Calculated properties

* bare Ir(111), ordered monolayer of the phosphonic acid C6H7O3P (R-PO(OH)2 → RPO3* + H2, R = phenyl), 5.24 molecules per nm², 2 per cell: rev-vdW-DF2 (remark: not checked against measurements; a thicker slab probably binds a little more strongly) grafting energy per molecule from the vapour onto the ungrafted surface (favourable when negative) -1.32 eV, reaction energy per unit area relative to the uncoated surface and gas-phase molecules (negative = favorable) -6.9 eV/nm²
* BHOC(CF3)(CHC(CF3)(O)) surface species on Rh(100): rev-vdW-DF2 (remark: some starts fell apart, so it may be short-lived) nearest-neighbour B_ads–Rh_surf distance 2.18 angstrom, nearest-neighbour H_ads–Rh_surf distance 1.81 angstrom, nearest-neighbour C_ads–Rh_surf distance 2.14 angstrom, nearest-neighbour O_ads–Rh_surf distance 2.12 angstrom, intramolecular B–H bond length of the adsorbed species 1.53 angstrom, intramolecular B–O bond length of the adsorbed species 1.40 angstrom
* a-InGaZnO4 (low density, 5.53 g/cc), Zn atom (bonded to 4 O; 2.42 Å from the defect) at interstitial H (charge +1; as a hydroxyl; nearest metals Ga at 2.3 Å, Zn at 2.4 Å, Zn at 2.5 Å, Zn at 2.5 Å and Ga at 2.9 Å): HSE06 on r2SCAN geometries (remark: such values missed their lab check; a learned potential made the glass) QCC C_Q for Zn-67 -36.3 MHz
* amorphous indium gallium oxide with an atomic In:Ga ratio of 1:5, Ga atom (bonded to 5 O; 3.50 Å from the defect) at interstitial H (charge -1; as H on metal; nearest metals Ga at 1.6 Å, In at 2.0 Å, In at 3.3 Å, Ga at 3.4 Å and Ga at 3.5 Å): r2SCAN (remark: such values missed their lab check; a learned potential made the glass; usually not the lowest form at this charge) C_Q(⁷¹Ga) -10.8 MHz, EFG tensor asymmetry 0.83
* substitutionally Mo-doped MgZnO2 (Pmc21, 6.25% of Mg sites, 1.3×10²¹ cm⁻³), ordered alloy, periodic array of neutral dopants, at the undoped r2SCAN lattice, site symmetry 1, no spin-orbit coupling: TASK on r2SCAN geometries (remark: not checked against measurements; another form is close in energy, and other methods may prefer it; its carriers are neither clearly free nor bound) theoretical mean energy of the third-lowest majority-spin Mo d level in the gap (above the valence band edge) 3.61 eV, theoretical bottom of the third-lowest majority-spin Mo d level in the gap (above the valence band edge) 3.42 eV, theoretical top of the third-lowest majority-spin Mo d level in the gap (above the valence band edge) 3.64 eV, filling of the third-lowest majority-spin Mo d level in the gap 100 %, share on Mo of the third-lowest majority-spin Mo d level in the gap 68 %
* an Al vacancy near the interface of pseudomorphic Al0.25Ga0.75N on GaN(0001), 1.0 Å into the Al0.25Ga0.75N from interface 2, the N face, (000-1), of GaN against Al0.25Ga0.75N, at a site bonded to 4 N: HSE06 (remark: one site in one model) net magnetic moment (spin only) in charge state -1 2 μB, shortest distance between N atoms on opposite sides of the vacancy, charge state -1 3.40 angstrom, Hirshfeld spin population of the most spin-polarized atom, N, charge state -1 0.74 μB
* In-Ga-Zn oxide (amorphous, 4:1:1 metal atomic ratio), In atom (bonded to 6 O; 2.97 Å from the defect) (the higher in shift of 2 such) at interstitial H (charge -1; as a hydroxyl; nearest metals Zn at 2.4 Å, In at 2.5 Å, Zn at 2.7 Å, In at 2.8 Å and In at 3.0 Å): r2SCAN (remark: not checked against measurements; a learned potential made the glass; it may ionize in a larger cell; metals trap two of the electrons, and in HSE06 such forms are almost never as stable as charge +1; without the cell's charged background, about 0.2 eV higher per unit of positive charge; with the core hole its sign may differ) In 1s BE shift (initial state only) vs. mean In BE of the defect-free film 0.69 eV, initial-state ΔBE(In 1s) vs. the same atom without the defect 0.04 eV
* amorphous gallium zinc oxide with an atomic Ga:Zn ratio of 1:2, O atom (bonded to 1 Ga and 3 Zn; to 2 Ga and 1 Zn without the defect; 2.58 Å from the defect) at interstitial H (charge -1; as H on metal; nearest metals Ga at 1.6 Å, Ga at 2.4 Å, Zn at 3.0 Å, Zn at 3.2 Å and Zn at 3.3 Å): LAK on r2SCAN geometries (remark: such values missed their lab check; a learned potential made the glass; usually not the lowest form at this charge; includes a lasting rearrangement of the glass) ¹⁷O NMR quadrupolar coupling parameter C_Q 3.07 MHz
* thermal (non-plasma) ALD of Cu onto Cu(111) with sequential Cu(hfac)(vtms) and H2O2 exposures, Cu(hfac)(vtms) first, doses: 10 Pa for 2 s then 100 Pa for 10 s, with 5 s purges, hfac: hexafluoroacetylacetonate, vtms: vinyltrimethylsilane, SiC5H12: a mean-field microkinetic model on r2SCAN+rVV10//rev-vdW-DF2 (worse than guessing on published processes) (remark: this model missed its lab check; a ligand's loss in the gas isn't simulated, so a lack of growth or a window may be false; the model has no sink for the precursor's carbon, so any that stays limits growth; saturation is unsure, as dense layers rebuild the surface; no growth of Cu, with solid C favoured; that may be false, as this functional puts deposition too far uphill) net GPC (Cu, 100 °C) 0.00 atoms/nm², net GPC (Cu, 200 °C) 0.020 atoms/nm²
* splitting of adsorbed Al(acac)(CH3) into Al(acac)* and CH3* on the (10-11) surface of ruthenium, acac: acetylacetonate: optB88-vdW//rev-vdW-DF2 (remark: the same calculation in rev-vdW-DF2 missed its lab check) transition-state energy relative to the adsorbed reactant 0.87 eV
* non-polar orthorhombic (Pbcn) Hf0.5Zr0.5O2 with Ba on 6.25% of the cation sites and Ta on 12.5% of the cation sites, stress-free, one quasi-random Hf13Zr13Ta4Ba2O64 cell: r2SCAN+rVV10 (remark: not checked against measurements) pseudocubic short-axis length 4.963 angstrom, intermediate pseudocubic lattice parameter 5.236 angstrom, longest pseudocubic lattice parameter 5.662 angstrom
* (-111)-oriented monoclinic HfO2 with a bare surface, band of the antisymmetric C-H stretch of CH3 bonded to Si (3 modes per cell) at the reacting site after the step SiMe2(NMe2)2 → SiMe2(NMe2)* + NMe2*, lateral cell size 1.3 nm²: PBEsol (remark: not checked against measurements; the product may have lower forms) infrared intensity I⊥ (per cell, field perpendicular to the surface plane) 2.0 km/mol
* In-Ga-Zn oxide (amorphous, 1:3:2 metal atomic ratio), O atom (bonded to 1 In and 2 Ga; 3.02 Å from the defect) at an O vacancy (charge 0; the missing O was bonded to 2 In and 2 Zn; nearest metals Zn at 1.4 Å, In at 1.8 Å, Zn at 2.3 Å, In at 3.1 Å and Zn at 3.2 Å): HSE06 on r2SCAN geometries (remark: such values missed their lab check; a learned potential made the glass) ¹⁷O NMR quadrupolar coupling parameter C_Q 6.15 MHz
* β-Si3N4, magnesium–silicon complex (Mg_Si–Si_N), global-minimum configuration found for each charge state: HSE06 (remark: its two charges lie on unlike sites or axes; not checked against measurements) E(+1/+3) - E_VBM 2.19 eV, ∂(ε(+3/+1) − E_VBM)/∂P 4 meV/GPa, linear pressure coefficient of E_CBM − ε(+3/+1) 10 meV/GPa
* amorphous In-Ga-Zn oxide (In:Ga:Zn = 3:1:2), O atom (bonded to 4 In; 2.61 Å from the defect) at an O vacancy with one H 2.3 Å away (charge -1; as H on metal; the missing O was bonded to 3 In and 1 Ga; the metals nearest to the vacant site are Ga at 1.8 Å, In at 2.1 Å, In at 2.3 Å, In at 2.7 Å and Zn at 3.0 Å): r2SCAN (remark: not checked against measurements; a learned potential made the glass; the structure isn't a minimum in HSE06; it may ionize in a larger cell; metals trap two of the electrons, and in HSE06 such forms are almost never as stable as charge +1; without the cell's charged background, about 0.2 eV higher per unit of positive charge; with the core hole its sign may differ) O 1s BE shift (initial state only) vs. mean O BE of the defect-free film -0.32 eV, initial-state ΔBE(O 1s) vs. the same atom without the defect -0.29 eV
* the gas-phase reaction MoOCl4 + SiH3OSiOSiH3 → MoO(SiCl(OSiH3)2)Cl3, second reactant: a molecular model of a twofold Si, which is a silylene; surface modeled: silica: ωB97X-D3(BJ) Δ‡S at 298 K and 1 bar (singlet PES, referenced to separated reactants) -167.8 J/(mol K), ZPVE term in the enthalpy barrier for the singlet channel with respect to infinitely separated reactants 2.4 kJ/mol
* In-Ga-Zn oxide (amorphous, 1:4:1 metal atomic ratio), In atom (bonded to 6 O; 2.78 Å from the defect) at interstitial H (charge +1; as a hydroxyl; nearest metals Ga at 2.4 Å, In at 2.8 Å, Ga at 2.8 Å, Ga at 3.0 Å and In at 3.1 Å): HSE06 on r2SCAN geometries (remark: such values missed their lab check, which had only other elements; a learned potential made the glass) ¹¹⁵In NQCC (C_Q) 231 MHz
* Ge4SeS3 (P-1, No. 2), substitutional indium impurity at the germanium site, ordered alloy, Wyckoff position 2i, coordinated by 3 S at an average distance of 2.44 Å: HSE06 (remark: a charge may not be stable; not checked against measurements) zero-phonon line energy E_ZPL for capture of an electron by the defect with charge 0 1.01 eV, dFC (electron capture, initial charge state 0) 0.29 eV, ⟨ħω⟩ (e⁻ capture, initial q = 0) 27 meV, lower bound on the Huang–Rhys factor S for electron capture in charge state 0 10.7, classical nonradiative multiphonon (NMP) barrier for electron capture in charge state 0 0.43 eV, emission maximum assuming radiative electron capture by a center of charge 0 0.71 eV
* the gas-phase dissociation MnCp(CO)(N2) → MnCp(CO) + N2: ωB97M-V//ωB97X-D3(BJ) (remark: not checked against measurements; a ground state's spin is unsure) bond dissociation energy D_0 0.15 eV
* Sc,W:Hf0.5Zr0.5O2, orthorhombic Pbcn, 6.25% Sc + 3.12% W on cation sites, zero stress, one Zr15Hf14Sc2WO64 special quasirandom structure (SQS): r2SCAN (remark: not checked against measurements) theoretical bandgap energy (counting any defect levels) 3.48 eV
* amorphous In-Zn oxide (In:Zn = 2:1), O atom (bonded to 3 In and 1 Zn; 3.42 Å from the defect) at an O vacancy (charge +2; the missing O was bonded to 3 In; nearest metals In at 2.1 Å, In at 2.5 Å, In at 2.8 Å, Zn at 3.0 Å and Zn at 3.3 Å): r2SCAN (remark: such values missed their lab check; a learned potential made the glass; includes a lasting rearrangement of the glass; the sign means little, as η is near 1) ¹⁷O NMR quadrupolar coupling parameter C_Q 3.23 MHz, EFG tensor asymmetry 0.94
* one F atom on free-standing graphene with a 21.8° tilt boundary of pentagons and heptagons: rev-vdW-DF2 on r2SCAN+rVV10 geometries (remark: barely checked against measurements) E_ads at the preferred site (vs. isolated atom, > 0 if bound) 2.48 eV, energy relative to ½ F2, at its deepest site -1.31 eV, change in adsorption energy from the pristine sheet to the deepest site, negative if more strongly bound -0.59 eV
* TaSi2 (P6222), free-standing 0.47 nm diameter [0001] nanowire, 8 atoms per repeat, as Ta3Si5: RPBE on rescaled r2SCAN geometries (remark: this method missed its lab check on elements' work functions) work function 4.37 eV
* fully strained Si0.5Ge0.5 on Si(001), Ge atom (bonded to 3 Si at 2.40 to 2.67 Å and 1 Ge at 2.52 Å; 2.1 Å from the defect's centre; 6.0 Å into the Si0.5Ge0.5 from the interface) at a Ge vacancy (charge -2; 4.9 Å into the Si0.5Ge0.5 from the interface) in a stack: HSE06 (remark: one small model of the interface) Ge IAO charge (ground state) -0.16 e